{"formula": "w-AlN", "case": "Si interstitial, in the q = +4 charge state", "xc": "r²SCAN", "remark": "rough, as an atom is too loosely held to be harmonic", "stretching force constant between Si and N (the nearest N) [eV/Å²]": 22.9, "stretching force constant between Si and N (the 2nd to 3rd nearest N) [eV/Å²]": 10.7, "stretching force constant between Si and N (the 4th nearest N) [eV/Å²]": 4.6, "stretching force constant between Si and Al (the nearest Al) [eV/Å²]": 11.5}